LaCuSi in P63/mmc, No. 194 by r²SCAN+rVV10 → mass per unit volume 6.00 g/cc, energy above the convex hull of competing phases -39 meV per atom, E_coh per atom 5.06 eV/atom, DOS at the Fermi level 0.28 per eV per atom
ordered Mg0.5Cd0.25Zn0.25O in I-42m, No. 121, temperature: 300, mass of: Mg, mass: 65.4 by Boltzmann equation in r²SCAN, with Mg's mass set to 65.4 → coherence fraction κ_C/(κ_P + κ_C) at room temperature from r2SCAN BTE calculations with one element's mass modified 0.88 %, 4-phonon to total scattering rate ratio τ_4ph⁻¹/τ_tot⁻¹ for heat-carrying modes with one element's mass rescaled (phonon BTE, r2SCAN, 300 K) 7.5 %, mean free path above which phonons carry half of the heat at room temperature (Boltzmann transport equation, r²SCAN, altered mass for one element) 85.1 nm, κ_ph,a (300 K, r2SCAN BTE, modified mass for one atomic species) 21.57 W/m-K, κ_l,b (300 K, BTE, r2SCAN, mass substitution on one element) 21.57 W/m-K, lattice thermal conductivity along the c axis at room temperature (BTE, r2SCAN, one element's mass modified) 16.43 W/m-K